Simulation summary

a 3-atom Mo cluster on α-cristobalite SiO2(101) with 2.4 OSiMe3 and 2.4 OH per nm², lowest form found, unreacted with the surface by rev-vdW-DF2 (remark: the same calculation in r2SCAN+rVV10 missed its lab check; may include a change of the surface itself; an atom lies within the surface; rests on an intact structure that is metastable against reacting with the surface; the program warned about an electronic state) → energy per atom relative to the bulk metal 3.99 eV, per-atom atomization energy of the supported cluster, to free atoms and the bare surface 2.77 eV
bilayer of H-MoSTe (S-Mo-Te from the bottom) on MoSe2 with its upper layer shifted 5/12 of the cell's long diagonal from AbA AcA stacking, sites lettered from the bottom, anions in capitals, strained to a common lattice, AbA BaB is at 1/3 by r2SCAN+rVV10 (remark: not checked against measurements) → energy relative to AbA BaB stacking 8.97 meV per unit cell, vertical distance between the nearest atomic planes of adjacent layers 3.211 Å, electrostatic potential of the top vacuum region relative to the bottom one 1447.8 mV
silicon carbide (space group P6_3mc, no. 186), C recoil, 4H polytype, on one of the polytype's inequivalent sites, bonded to 4 Si, 192-atom cell at 0 K, kicked about 3° off the line of one of its bonds, towards that neighbour, 3° from pointing at a bonded neighbour, 68° from the c axis, on a line that passes 0.1 Å from the Si atom 1.9 Å ahead by r2SCAN molecular dynamics → maximum kinetic energy of any atom other than the PKA at a recoil energy of 11.9 eV 5.7 eV, maximum kinetic energy of any atom other than the PKA at a recoil energy of 14.3 eV 7.2 eV, maximum kinetic energy of any atom other than the PKA at a recoil energy of 17.2 eV 9.0 eV, maximum kinetic energy of any atom other than the PKA at a recoil energy of 20.6 eV 11.2 eV, maximum kinetic energy of any atom other than the PKA at a recoil energy of 24.8 eV 14.0 eV, maximum kinetic energy of any atom other than the PKA at a recoil energy of 29.7 eV 17.4 eV
complexation equilibrium [Co(H2O)6]²⁺ + C2H3N4⁻ ⇌ [Co(C2H3N4)(H2O)5]⁺ + H2O in water, ligand, in any protonation state: 3-amino-1,2,4-triazole by ωB97M-V/SMD//B3LYP-D4 with 12 explicit outer waters (remark: this method missed its lab check; the method's mean absolute error on like measurements is 1.8 log units) → log10 of the association constant at 25 °C 8.2, standard molar Gibbs energy of reaction at 25 °C -46.6 kJ/mol
indium nitride (space group P6_3mc, no. 186), Sn_In at the (10-10) IDB* inversion domain boundary, charge +1 by r2SCAN meta-GGA → net atomic charge of Sn from Bader analysis, site nearest the fault plane 1.99 e, distance between tin and its closest atom, for Sn on the site nearest the fault plane 2.077 Å, QTAIM charge of Sn at a site remote from the fault 2.00 e, distance between Sn and its closest neighboring atom, far from the fault 2.085 Å
ClF3(ads) on surface-fluorinated wurtzite-structure ZnO(10-10) with 11.9 F per 100 Å², coverage 0.75 per nm², intact by r2SCAN+rVV10 (remark: not checked against measurements; the surface is metastable, as it has a lower form; at best metastable, as a reacted form is lower in r2SCAN+rVV10) → adsorbate binding energy Eb (more negative = stronger binding) -0.84 eV
the fcc Rh(111) / 12.4 B atoms per nm² / fcc Rh(111) junction, listed from the bottom up, close-packed rows parallel, the two leads twinned by r2SCAN meta-GGA (remark: an idealized interface) → mean Bader partial charge of B in the interlayer 0.30 e, d_min(B-Rh) 2.09 Å
bare TiN(100), C atom (bonded to 2 H, C and I) of intact adsorbed EtI, coverage 0.86 per nm² by PBEsol ΔSCF on r2SCAN+rVV10 geometries (remark: its lab check passed, but had no case like this) → C 1s core-level binding energy (CLBE, Fermi-level reference, aligned to one measured peak) 285.20 eV
the reaction Pt(CH3)(Cp)* → Pt(Cp)* + CH3* on Si-terminated PtSi(011) (axes b < a < c) by r2SCAN+rVV10//rev-vdW-DF2 (remark: the same calculation in rev-vdW-DF2 missed its lab check; the surface itself rearranges; the saddle is mainly another motion than the bond's breaking) → barrier height from the adsorbed reactant to the transition state 0.39 eV
ruthenium (space group P6_3/mmc, no. 194), W substituting for Ru at the (10-11) coherent twin boundary by RPBE on r2SCAN geometries (remark: not checked against measurements) → segregation energy at the smaller site in the fault plane (negative = bound) 0.110 eV, minimum segregation energy among sites near the fault, negative if attractive -0.173 eV
gaseous VH4, name: vanadium tetrahydride by r2SCAN-D4//ωB97X-D3(BJ) (remark: not checked against measurements) → ionisation energy (vertical) 9.34 eV, adiabatic IE with rearrangement upon ionization 6.89 eV, VEA 2.08 eV, adiabatic electron affinity 2.38 eV, first VDE of the corresponding monoanion 2.56 eV
monoclinic HfO2(010) film with W(110) top and bottom electrodes and 5.6 × 10¹⁴ cm⁻² of extra oxygen, O atom (bonded to 3 W at 2.06 to 2.23 Å and 1 Hf at 2.06 Å; 1.2 Å outside the electrode's outer plane) in a stack by PBEsol ΔSCF on r2SCAN geometries (remark: atoms' shifts narrowly missed their lab check; one small model of the interface; the oxide's binding energies are probably too high) → O 1s core-electron binding energy (CEBE) from the Fermi level, with one-line calibration to experiment 531.59 eV
transition state of the gas-phase reaction MoOF4 + Si(OH)(CH3)(OSiH3)2 → Mo(OSi(CH3)(OSiH3)2)(OH)F4, singlet path; second reactant: a molecular model of a silanol beside a methyl; surface modeled: a low-k organosilicate by ωB97X-D3(BJ) → unsigned imaginary frequency νi 1367 cm-1, sum of Hirshfeld charges on the atoms of the first reactant 0.05 e
reaction 15/2 Cu(s) + Si2H6(g) → 1/2 Cu15Si4(s) + 3 H2(g) by rev-vdW-DF2 (remark: not checked against measurements) → reaction energy from total electronic energies -1.09 eV, ΔG_rxn (200 °C, each gas at 1 bar) -2.24 eV, ΔG_rxn (300 °C, each gas at 1 bar) -2.45 eV, ΔG_rxn (400 °C, each gas at 1 bar) -2.66 eV
bare monoclinic HfO2(-111), ordered monolayer of the alcohol C4H10O (R-OH → RO* + H*, R = butyl, H* on a surface anion), 4.58 molecules per nm², 2 per cell by rev-vdW-DF2 (remark: not checked against measurements; protons moved, so the layer isn't quite the equation's product) → ΔE_rxn per molecule (vs uncoated surface + gas, negative if favourable) -1.69 eV, areal reaction energy ΔE/A (uncoated surface and gas as reference, ΔE < 0 favorable) -7.7 eV/nm²
isolated neutral Sb–I diatomic system, lowest electronic state found, relative to the separate atoms by scalar-relativistic r2SCAN (remark: not checked against measurements) → interaction energy at a separation of 2.4 Å -1.847 eV